We ran HSE06 with spin–orbit coupling on hole carriers in Mg3Ga2Se6 [R3, #146] and found that its peak relaxation-time-normalized power factor at 300 K is 10 ×10¹⁰ W/(m K² s), its peak relaxation-time-normalized power factor at 600 K is 19 ×10¹⁰ W/(m K² s) and its peak relaxation-time-normalized power factor at 900 K is 23 ×10¹⁰ W/(m K² s).